Simulation summary

r2SCAN+rVV10 run on AgGa4Te7 [Pmn21] finished: average volume of silver atoms by Bader partitioning = 30.1 Å^3, average volume of gallium atoms by Bader partitioning = 18.2 Å^3, average volume of tellurium atoms by Bader partitioning = 41.6 Å^3
r2SCAN+rVV10 run on Sr2Sb [I4/mmm] finished: average volume of strontium atoms by Bader partitioning = 23.8 Å^3, average volume of antimony atoms by Bader partitioning = 59.3 Å^3
r2SCAN run on Ba2YV3O11 [P21/c] finished: average volume of barium atoms by Bader partitioning = 23.7 Å^3, average volume of yttrium atoms by Bader partitioning = 12.6 Å^3, average volume of vanadium atoms by Bader partitioning = 7.5 Å^3, average volume of oxygen atoms by Bader partitioning = 15.8 Å^3
r2SCAN run on Sc6Ni5Ga [Cmmm] finished: average volume of scandium atoms by Bader partitioning = 11.0 Å^3, average volume of nickel atoms by Bader partitioning = 21.0 Å^3, average volume of gallium atoms by Bader partitioning = 22.6 Å^3
r2SCAN+rVV10 run on KCdZnCl5 [C2/c] finished: average volume of potassium atoms by Bader partitioning = 21.5 Å^3, average volume of cadmium atoms by Bader partitioning = 16.0 Å^3, average volume of zinc atoms by Bader partitioning = 12.6 Å^3, average volume of chlorine atoms by Bader partitioning = 32.1 Å^3
r2SCAN run on MgHfAuZn [F-43m] finished: average volume of magnesium atoms by Bader partitioning = 5.7 Å^3, average volume of hafnium atoms by Bader partitioning = 15.2 Å^3, average volume of gold atoms by Bader partitioning = 29.7 Å^3, average volume of zinc atoms by Bader partitioning = 20.4 Å^3
r2SCAN run on YbPt2Si2 [I4/mmm] finished: average volume of ytterbium atoms by Bader partitioning = 15.1 Å^3, average volume of platinum atoms by Bader partitioning = 21.8 Å^3, average volume of silicon atoms by Bader partitioning = 13.4 Å^3
r2SCAN+rVV10 run on CsK2AcCl6 [P21/c] finished: average volume of cesium atoms by Bader partitioning = 39.1 Å^3, average volume of potassium atoms by Bader partitioning = 22.0 Å^3, average volume of actinium atoms by Bader partitioning = 24.6 Å^3, average volume of chlorine atoms by Bader partitioning = 38.4 Å^3